Calculated properties

Pnma LaAsTe(100) on I-42d CuInS2(110)
functional: r²SCAN+rVV10
work of separation: 1.07 J/m²
shortest distance across: 2.61 Å
interface dipole: -2.62 eV

Pt(110)/Ca3PN(110) interface
functional: r²SCAN+rVV10
remark: this method failed a lab check: work of separation
work of separation: 3.03 J/m²

Pmn21 WTe2(001) on P4/nmm SrHBr(001)
functional: r²SCAN+rVV10
remark: this method failed a lab check: work of separation
work of separation: 0.214 J/m²

Cu(111)/LaAlO3(11−20)
functional: r²SCAN+rVV10
remark: this method failed a lab check: a work of adhesion's change between two substrates
work of separation: 1.10 J/m²
work of adhesion (at most twice the metal's surface energy): 1.10 J/m²
contact angle: 114 degrees